First-principles data

When Mg₂AuCu₃ (space group R-3m, rhombohedral) (under biaxial strain of +1.5% in the (0001) plane) is calculated with PBE, the relative change in the (0001) interplanar spacing is -1.063 %.
When BaAlSiH (space group P3m1, trigonal) (under biaxial strain of -2.4% in the (0001) plane) is calculated with PET-MAD-S 1.6 (machine-learned potential), the elastic strain energy is 10.13 meV/atom and the average in-plane stress (tensile positive) is -3.321 GPa.
When InGaSe₂Te (space group P3m1, trigonal) is calculated with PBEsol+D3(BJ), the DOS within ~0.4 eV of EF is 0.327 states/eV per atom.
When ordered Cd₀.₅Hg₀.₅Se (space group P3m1, trigonal) (-1.2% [1-100] uniaxial strain) is calculated with optB88-vdW, the elastic strain energy is 0.416 meV/atom and the σ_uniaxial (tensile > 0) is -0.359 GPa.
When AgPt₂BiO₄ (space group I4/mmm, tetragonal) is calculated with MACE-MPA-0 (machine-learned potential), the second-order elastic constant C44 is 24.09 GPa and the Poisson's ratio νH in the Hill approximation is 0.383.
When HgZn7SeTe7 (space group Pm) is calculated with PET-OMat-S (machine-learned potential), the ΔHf is -0.44 eV per atom.
When LuGaO₃ (space group I4/mcm, tetragonal) is calculated with PBEsol, the computed bandgap is 3.48 eV.
We ran r2SCAN+D3(BJ) on CsAuF₂ (space group R-3m, rhombohedral) and found that its computed minimum direct band gap is 0.793 eV.
We ran PBEsol on ordered Hf₀.₇₅Zr₀.₂₅Se₂ (space group P-42m, tetragonal) and found that its volume is 23.0 Å^3/atom.
When WNb3 (space group P4/mmm) (-0.8% biaxial strain in the (100) plane) is calculated with PET-OMat-S (machine-learned potential), the frequency of the lowest Γ-point optical mode (negative values denote imaginary frequencies) is 130.5 1/cm.
We ran rev-vdW-DF2 on PbSi4C4Sn (space group P3m1) and found that its lattice parameter a is 3.199 Å, its c is 16.84 Å, its volumetric mass density is 5.410 g/cc, its mean nearest-neighbor separation is 2.001 Å, its shortest Sn nearest-neighbour distance is 2.083 Å and its longest Sn bond length in the first coordination shell is 2.215 Å.
We ran PBEsol on Ga5Al2SbAs6 (space group R3m) (at 6 GPa) and found that its volume is 21.9 Å^3/atom.